DFT results

CrIr5 (Cmmm) by r2SCAN => mean interband ε2 from 800 to 2500 nm 57
Bi2GeSe4 (R3m) by r²SCAN+rVV10 => elastic constant (C11) 85.6 GPa, elastic constant (C12) 26.6 GPa, elastic constant (C13) 20.7 GPa, elastic constant (C33) 36.7 GPa, elastic constant (C44) 23.0 GPa, elastic constant (C14) 11.4 GPa
VSb3(PO4)4 (Pm) by r²SCAN+U => magnetic moment 0.08 μB/atom
C6H2O2N2Cl2 (P-1) by r²SCAN + SOC => r2SCAN gap with the coupling 1.85 eV
Ni5CuGa6 (Cmmm) by r2SCAN => volume 12.1 Å³/atom
Y(TeO3)F (P21/m) by r²SCAN + SOC => valence spin splitting 0.00 meV, valence spin splitting coefficient α 0.00 eV Å, conduction spin splitting 0.00 meV, conduction spin splitting coefficient α 0.00 eV Å
GdAu2In (Fm-3m) by r2SCAN => interband ε2 (3 eV) 7.2, interband ε2 (5 eV) 6.5
Nb2CoRh (P4/mmm) by r²SCAN + SOC => orbital moments (spins along c, Co) 0.055 μB, orbital moments (spins along c, Rh) 0.016 μB, orbital moments (spins along a, Co) 0.058 μB, orbital moments (spins along a, Rh) 0.010 μB
Ca4BiPO (I4mm) by r²SCAN + SOC => valence spin splitting 0.00 meV, conduction spin splitting 0.00 meV
Pd8AgTe2 (C2/m) by r2SCAN => plasma frequency 3.58 eV, rms Fermi velocity 4.18 ×10⁵ m/s, resistivity times mean free path 17.8 ×10⁻¹⁶ Ω m², lowest plasma frequency 3.13 eV, highest plasma frequency 3.80 eV, resistivity times mean free path along best axis 15.1 ×10⁻¹⁶ Ω m²
TlRa2SbO6 (Fm-3m) by r2SCAN => electrons per atom (filled shells, Tl 6s) 0.8, band centre from the Fermi level (filled shells, Tl 6s) -5.85 eV, electrons per atom (filled shells, Tl 6p) 0.8, band centre from the Fermi level (filled shells, Tl 6p) -3.67 eV, electrons per atom (filled shells, Sb 5s) 0.7, band centre from the Fermi level (filled shells, Sb 5s) -7.41 eV
Mg3OsO6 (R-3) by r2SCAN => volume 10.8 Å³/atom